## Ba1 F4 I4 Sr3 (I4mm)
PBE results
remark: doubtful: the cell and its end members may not have kept one structure
energy of mixing from BaFI and SrFI in the P4/nmm structure: 9.438 meV/atom